Formula & Space group & Method & Splitting of the top two valence bands [eV] \\
\hline
GaPSe4 & I-4 & r2SCAN+rVV10 & 0.35 \\
BiCdO₃ & No. 146 & DFT-r2SCAN & 0.96 \\
Sr₂CoTaO₆ & No. 225 & r2SCAN+U & 0.00 \\
Ca₃Sn₂S₇ & No. 46 & r2SCAN+rVV10 & 0.00 \\
YAgSe2 & P212121 & DFT-r2SCAN & 0.26 \\
demicheleite-(Br) (BiSBr) & - & r2SCAN+rVV10 & 0.00 \\
C₉H₁₀N₂O & No. 2 & r2SCAN+rVV10 & 0.47 \\
RbLiOsO4 & I-4 & DFT-r2SCAN & 2.23 \\
GaC₃NH₁₂ & No. 160 & r2SCAN+rVV10 & 0.00 \\
SrZn₂WN₄ & No. 121 & DFT-r2SCAN & 0.12 \\
BaMgZn₂Br₈ & No. 147 & r2SCAN+rVV10 & 0.00 \\
Rb₃Mg₂SnF₉ & No. 164 & DFT-r2SCAN & 2.75 \\
KCdZn₂(BO₃)₂F & No. 163 & DFT-r2SCAN & 0.00 \\
Na₅SrTaP₄ & No. 9 & DFT-r2SCAN & 0.00 \\
Rb3KZn2Sn2 & Pm & DFT-r2SCAN & 0.54 \\
RbAgPtCl₆ & No. 149 & r2SCAN+rVV10 & 0.00 \\